Simulation summary

Ti<sub>2</sub>GeN [R-3m, No. 166], (11-20) surface, 7.5 Å thick
functional: LDA
density of states within about 0.2 eV of the Fermi level: 0.702 states/eV per atom

Ni<sub>2</sub>MoSi<sub>3</sub> [R3m, No. 160], As substituting for Si (site 2 of 3), on 1 of 12 sublattice sites
functional: r²SCAN
lattice constant a: 3.747 Å
lattice constant c: 20.41 Å
mean distance from the doped site to its 4 nearest neighbours: 2.286 Å
change in volume per atom: 1.272 %